{"formula": "FeSn4 intermetallic", "sg": "I4/mmm, #139", "xc": "optB86b-vdW", "remark": "doubtful: it includes the strain energy of another functional's geometry", "formation energy [eV/atom]": 0.02}
{"formula": "RbNiSbF6", "sg": "P3, #143", "xc": "CHGNet 0.3.0 (machine-learned potential)", "remark": "without LO-TO splitting", "ω_max(Γ) [cm-1]": 442}
{"formula": "La4As3Sb", "sg": "Cmmm, #65", "xc": "LDA", "mean density of states in a window of roughly ±0.2 eV centred on EF [states/eV per atom]": 0.129}
{"formula": "Ga2AsSb", "sg": "P4/nmm, #129", "case": "with the lattice vectors of In2AsSb", "experiment": "unstrained GaAs0.5Sb0.5 (alloy, F-43m): band gap 0.81 eV", "xc": "HSE06", "calculated VBM–CBM gap [eV]": 0.00}
{"formula": "CuGaC4N4", "sg": "P-43m, #215", "xc": "HSE06", "calculated VBM–CBM gap [eV]": 4.66}
{"formula": "ScZnGa5 intermetallic", "sg": "P4/mmm, #123", "xc": "HSE06", "calculated VBM–CBM gap [eV]": 0.00}
{"formula": "In4PAsSb2", "sg": "Pmm2, #25", "case": "under 3 GPa", "xc": "r2SCAN", "length of lattice vector a [Å]": 4.374, "b-axis length [Å]": 4.375, "c-axis lattice parameter [Å]": 12.30, "ρ [g/cm^3]": 5.707, "mean nearest-neighbour distance [Å]": 2.652, "d_min(In–first shell) [Å]": 2.569}
{"formula": "B2Al3P2As3", "sg": "R3m, #160", "xc": "HLE17", "calculated VBM–CBM gap [eV]": 0.90}
{"formula": "Ta2GeC", "sg": "P63/mmc", "xc": "PBEsol", "intrinsic resistivity at 300 K [μΩ cm]": 16.3}
{"formula": "GaAl3P3Sb", "sg": "Cm", "xc": "optB88-vdW", "calculated smallest valence-to-conduction band gap at the same k-point [eV]": 0.226}
{"formula": "ZnAlAsSe", "sg": "R3m, #160", "xc": "HSE06", "length of lattice vector a [Å]": 4.022, "c-axis lattice parameter [Å]": 19.71, "ρ [g/cm^3]": 4.443, "mean nearest-neighbour distance [Å]": 2.442, "mean As–neighbor distance (4 nearest neighbors) [Å]": 2.446}
{"formula": "alpha-tantalum hemicarbide", "sg": "P-3m1, #164", "xc": "r2SCAN-L", "remark": "doubtful", "average Fermi velocity [10⁵ m/s]": 4.347}
{"formula": "CaGeP2", "sg": "I-42d, #122", "xc": "HSE06", "calculated VBM–CBM gap [eV]": 1.55}
{"formula": "MgZn2SeTe2", "sg": "P3m1, #156", "case": "+3.6% [0001] uniaxial strain, lateral dimensions fixed", "xc": "PBEsol", "E_strain [meV/atom]": 9.282, "σ (uniaxial, tension positive) [GPa]": 3.045}
{"formula": "KTlHfF6", "sg": "P312", "xc": "PBEsol", "bulk elastic modulus [GPa]": 18}
{"formula": "KTlGeCl5Br", "sg": "Imm2, #44", "xc": "rev-vdW-DF2", "remark": "doubtful", "reciprocal of the direction-averaged inverse hole effective mass [m_e]": 1.186}